Computed values

Q: What does RPBE give for S diffusion along the coincidence interface of Rh(111) with N-terminated wurtzite AlN(000-1) (commensurate 4:3 interface supercell, rotated 30°, AlN strained -0.1%/-0.1%) (remark: the same calculation in r2SCAN missed its lab check; an idealized interface; may depend on the cell's width)?
A: The energy of the pair of substitutional S and a vacancy on Rh sites above the most stable state of S there is 0.06 eV.